Simulation summary

[GGA-PBEsol] NbNO(100) (space group #109), 7.8 Å film: mean distance to the nearest neighbour = 1.914 Å, distance between the film's outermost nuclei = 6.204 Å, shortest distance between two atoms = 1.849 Å
[HSE] magnesium zinc oxide Mg₅ZnO₆ (space group #65), (010)-oriented surface, 12.7 Å film: theoretical smallest direct gap = 4.930 eV